First-principles data

| formula | symmetry | case | method | remark | result |
|---|---|---|---|---|---|
| Nb3ZrC4 | R-3m, #166 | (11-20) slab, slab thickness = 4.8 Å | DFT (PBEsol) | - | work function 3.84 eV |
| Fe3Mn5 | I4/mmm, #139 | - | DFT (PBEsol) | doubtful | density of states within about 0.4 eV of the Fermi level 1.510 states/eV per atom |